second intermediate in the aqueous cleavage of the Si-Si bond of Si(OSiH3)2(SiH3)-SiH3 (a cluster model of silicon under its native oxide) by OH⁻, 3 further explicit waters, etchant at 1 mol/L, associative path; at this point: with the bond broken and a new group on the center / B3LYP-D4/C-PCM / Si-Si distance (bond to the leaving group) 4.448 Å
unsupported 6-cation-layer slab model of the (11$\bar{2}$0) surface of α-Ga$_{2}$O$_{3}$ (corundum, R$\bar{3}$c), indexed in a 5.0 × 5.0 × 13.4 Å basis, double-sided H$_{2}$O adsorption, 4 per side per 39 Å² cell / r²SCAN+rVV10 (remark: not checked against measurements; some molecules are loosely bound and turn easily; sensitive to the arrangement of H) / effective coordination number in cation layer 1 (counted from the face with the higher vacuum level) 5.7 / effective coordination number in cation layer 2 (counted from the face with the higher vacuum level) 5.7 / effective coordination number in cation layer 3 (counted from the face with the higher vacuum level) 5.7 / effective coordination number in cation layer 4 (counted from the face with the higher vacuum level) 5.7 / effective coordination number in cation layer 5 (counted from the face with the higher vacuum level) 5.7 / effective coordination number in cation layer 6 (counted from the face with the higher vacuum level) 5.7
gas-phase dissociation AlF3(thf)⁺ (in loosely held pieces) → AlF2(thf) + F⁺, thf: tetrahydrofuran / ωB97M-V//ωB97X-D3(BJ) (remark: not checked against measurements) / dissociation energy at 0 K 14.08 eV
an N vacancy near the interface of pseudomorphic Al0.5Ga0.5N on GaN(0001), 6.2 Å into the GaN from interface 2, the N face, (000-1), of GaN against Al0.5Ga0.5N, at a site bonded to 4 Ga / HSE06 (remark: one site in one model; this method missed its lab check) / vertical level above valence band of GaN (charge 0 to -1) 3.84 eV / relaxation energy after the vertical transition (charge 0 to -1) 0.66 eV / vertical level above valence band of GaN (charge -1 to 0) 2.41 eV / relaxation energy after the vertical transition (charge -1 to 0) 0.77 eV / mass-weighted displacement ΔQ between the charge states (0/-1) 3.0 amu^½ Å